Calculated properties

1. Sr4TeSI2 (P2/m): PET-OMat-S (machine-learned potential) volume per atom 35 Å3/atom